Calculated properties

- gaseous Hf(iPr)(NMe2)3⁺, doublet, cation of: tris(dimethylamido)(isopropyl)hafnium: ωB97X-D3(BJ) Hirshfeld charge q(Hf) 0.71 e, net charge on the isopropyl ligand from Hirshfeld population analysis 0.38 e, Hirshfeld fragment charge of each dimethylamide ligand -0.02 e, Hirshfeld spin population on the Hf atom 0.14, summed Hirshfeld spin population over the iPr ligand atoms 0.83, spin population on each dimethylamido group from Hirshfeld partitioning 0.01